Computed values

At the HSE06 level, TiNbMo in Imma (remark: doubtful: it includes the strain energy of another functional's geometry) shows a formation energy of 0.09 eV per atom.
According to RPA@r2SCAN, HfPd2Ag in P4/mmm, tetragonal has a formation energy of -0.44 eV per atom.
At the MS2 level, L21 HfCo2Sn (remark: doubtful: it includes the strain energy of another functional's geometry) shows a formation energy of -0.58 eV per atom.
At the LDA level, Cu2ZnI3Cl in Cm, monoclinic shows a formation energy of -0.59 eV per atom.
According to PBEsol, Ca2LaTaSe6 in R-3 has a formation energy of -1.41 eV per atom.
At the MACE-MPA-0 (machine-learned potential) level, V4Pt in C2/m shows a formation energy of -0.27 eV per atom.
At the r2SCAN level, Zr8FeNi3 in P422 shows a formation energy of -0.22 eV per atom.
According to LDA, Ta3MoW4 in P4/mmm, tetragonal has a formation energy of -0.11 eV per atom.
At the LDA level, NbCu5 in F-43m, cubic shows a formation energy of 0.09 eV per atom.
At the LDA level, Ti6AgAl in P-6m2, hexagonal (remark: doubtful: it includes the strain energy of another functional's geometry) shows a formation energy of -0.09 eV per atom.
According to HSE06, SnSi6C in Pm, monoclinic has a formation energy of 0.27 eV per atom.
At the HSE06 level, Mo2GaC MAX phase in P6_3/mmc, hexagonal shows a formation energy of -0.14 eV per atom.